Formula  System  Functional  Remark  Average bond length for the stretching mode [angstrom]  Cartesian spring constant between the bonded atoms along the internuclear axis [eV/Å²]  Portion of the band attributable to the stated motion [%]
low-cristobalite SiO2(101) (single-silanol coverage: 4.9 nm⁻²)  band of the Mo-N stretch of N bonded to two C and Mo (mixed with the rock of CH3 bonded to C; skeletal bend at Mo bonded to three N and O; one mode per cell) at the reacting site after the step O-H* + Mo(NtBu)2(NMe2)2 → O-Mo(NtBu)2(NMe2)* + HNMe2, 1.6 nm² cell  r²SCAN+rVV10  the product may have lower forms  1.937  20.5  20